monoclinic HfO2, Be-for-Hf substitution | r²SCAN (remark: this charge state isn't settled) | Be site-projected magnetic moment inside the PAW augmentation sphere, defect charge +1 -0.01 Bohr magnetons